First-principles data

r2SCAN meta-GGA predicts that an Al$_{4}$NiPtIr$_{2}$(1 1 0) slab (P4mm) (film 8.3 angstroms in thickness) (remark: doubtful) has a density of states within about 0.2 eV of the Fermi energy of 0.397 states/eV per atom.